First-principles data

formula	space group	case	theory	remark	result
Co3Si5 (cobalt silicide)	I4/m, No. 87	(132) surface	r²SCAN	-	E_vac − EF 4.98 eV
NaCaAlIrO6	P4/n	-	r2SCANh	-	net magnetic moment μ 0.00 Bohr magnetons per atom
BaSc2(SeO3)4	P-1, No. 2	-	HSE	-	calculated band-gap energy 5.61 eV
ZrRe4B5 (zirconium rhenium boride)	Cmcm, No. 63	-	r²SCAN	-	ΔEf -0.28 eV atom⁻¹
VOSe	C2/m, No. 12	-	r2SCAN+rVV10	the magnetic order is undecided	net magnetic moment μ 0.36 Bohr magnetons per atom
SrCu2O3	Cmmm	-	r2SCAN+U	-	density 5.50 g cm⁻³; signed distance to the hull of all other phases (positive above) 10 meV atom⁻¹
intermetallic W2Mo2Mn	Cmme, No. 67	-	r²SCAN	the magnetic order is undecided	maximum local moment m_max 3.69 Bohr magnetons; magnetization 0.00 T; spin polarization ratio at the Fermi energy (absolute value) 0.00 %; magnetic energy difference ΔE = E_other − EFM (lowest-energy other order) -137 meV per magnetic atom
Cr2Te2S(101)	Pbcn, No. 60	-	r2SCAN+rVV10	-	E_vac − EF 4.94 eV
InMoO3 (indium molybdenum oxide)	C2/m, No. 12	-	r²SCAN	-	density 5.37 g cm⁻³; signed distance to the hull of all other phases (positive above) 64 meV atom⁻¹; cohesion energy 5.13 eV atom⁻¹
FeNb2O7 (iron niobium oxide)	P-1, No. 2	-	r2SCAN+U+rVV10	-	net magnetic moment μ 0.05 Bohr magnetons per atom
Ba4LaNi3O12 (barium lanthanum nickel oxide)	R-3m, No. 166	-	r²SCAN	-	atomic volume 14.0 A^3/atom
Ba4CuInBi4	Pnma	-	r2SCAN+rVV10	-	density 6.76 g cm⁻³; signed distance to the hull of all other phases (positive above) 43 meV atom⁻¹; cohesion energy 3.46 eV atom⁻¹
intermetallic Mg3MnCoNi	F-43m, No. 216	-	r²SCAN	-	ΔEf -0.07 eV atom⁻¹
CaAlIO6	P312, No. 149	-	r²SCAN	-	K0 116 GPa
Ga2SiS5	P-1, No. 2	-	r2SCAN+rVV10	-	calculated lowest direct bandgap 2.55 eV
SrMg2RuH8	P-3m1	-	r²SCAN	-	density 3.33 g cm⁻³; signed distance to the hull of all other phases (positive above) -19 meV atom⁻¹; cohesion energy 3.02 eV atom⁻¹